Task: estimate the ωB97M-V//ωB97X-D3(BJ) result for the gas-phase dissociative ionization e⁻ + Rh(hfac)(CO) → Rh(hfac) + CO⁺ + 2 e⁻ (hfac: hexafluoroacetylacetonato) (remark: not checked against measurements; a ground state's spin is unsure).
Answer: thermodynamic threshold energy at 0 K 16.09 eV

Task: estimate the r²SCAN result for a Zn atom (bonded to 4 O; 3.61 Å from the defect) at an O vacancy holding two H (charge +2; as one H on metal and a hydroxyl; the missing O was bonded to 2 Ga and 1 Zn; nearest metals Ga at 1.8 Å, Zn at 2.0 Å, Ga at 2.7 Å, Zn at 3.1 Å and Zn at 3.6 Å) in amorphous InGaZnO4 with a low mass density of 5.24 g cm⁻³ (remark: not checked against measurements; a learned potential made the glass; without the cell's charged background, about 0.2 eV higher per unit of positive charge; with the core hole its sign may differ).
Answer: initial-state contribution to the Zn 1s binding energy shift from the average over Zn atoms in the defect-free film 0.19 eV and initial-state Zn 1s core-level shift (CLS) from the same atom's binding energy in the pristine structure 0.23 eV

Q: What does r2SCAN+rVV10 give for the band of the symmetric Hf-Cl stretch of Cl bonded to Hf (one mode per cell) at the reacting site after the step Si-H* + HfCl4 → Si-HfCl3* + HCl on H:Si0.5Ge0.5(100)-2×1 with both atoms of every dimer singly H-terminated (slab model with a cell area of 1.2 nm²) (remark: one random arrangement of the alloy; the product may have lower forms)?
A: The ν̃_harm is 379 cm⁻¹ and the harmonic vibrational frequency upon H-to-D isotopic substitution is 379 cm⁻¹.

Q: What does RPBE//rev-vdW-DF2 give for the reaction Rh(EtCp)* → Rh(cyclo[C(CHCH3)CHCHCHCH])* + H* on Rh(111) precovered with 4.0 N per nm² (periodic surface cell of 1.01 square nanometres) (remark: it binds differently on the clean surface)?
A: The transition-state energy relative to that on the clean surface, both referenced to the gas phase is -0.05 eV.

Task: estimate the HSE06 result for As at the Se position (As(Se)) in α-GeSe (remark: may be too deep; not checked against measurements).
Answer: (0/1−) thermodynamic transition level above the valence band edge 0.16 eV and (0/1−) thermodynamic transition level below the conduction band edge 1.21 eV

Task: estimate the ωB97X-D3(BJ) result for the gas-phase reaction MoOF4 + Si(OCH3)(OSiH3)3 → MoO(CH3O)F3 + SiF(OSiH3)3 (second reactant: a molecular model of a methoxy group; surface modeled: silica).
Answer: r(Mo–F) of the reacting bond in the first reactant 1.84 Å, Mo-F Mayer BO (reacting bond, reactant 1) 0.90, q_Hirshfeld(Mo) in the first reactant 1.13 e, length of the reacting Si–O bond in the second reactant 1.62 Å, MBO(Si–O) for the reacting bond in the second reactant 1.24 and net atomic charge of the reacting Si in reactant 2 by Hirshfeld partitioning 0.6 e

Task: estimate the r2SCAN-D4//ωB97X-D3(BJ) result for Cl⁻ production by DEA to gas-phase MoO2Cl2(OH2) with MoO2Cl(OH2) as the neutral fragment (remark: not checked against measurements).
Answer: thermodynamic threshold energy at 0 K 0.20 eV

Task: estimate the PBEsol + spin-orbit coupling + Landauer transport result for the bcc Mo(110) / P-3m1 Pt2Al3(11-20) junction (stack order bottom → top, 11:2 coincidence-lattice match, strained by at most 0.6%, twist angle 9° between consecutive crystals' close-packed rows) (remark: the same calculation in r2SCAN missed its lab check on sharp joins of pure metals; an idealized interface).
Answer: resistance–area product (RA) 2.31 fΩ m², mean electron reflectance for upward incidence from the lower Mo 77.7 %, mean backscattering probability for electrons from the upper Pt2Al3 44.3 % and ballistic Landauer conductance per unit area 0.2639 ×10¹⁵ S/m²